Compound & Case & Method & Shortest Mo-Rh distance [Å] & Bader charge of the Mo solute [e] & Expansion normal to the boundary, relative to the clean one [Å] \\
\hline
molybdenum at the Σ5 [001](210) symmetrical tilt grain boundary in fcc rhodium & Rh-site substitution, solute areal density 3.1 nm⁻² & r2SCAN meta-GGA & 2.34 & 1.06 & 0.01 \\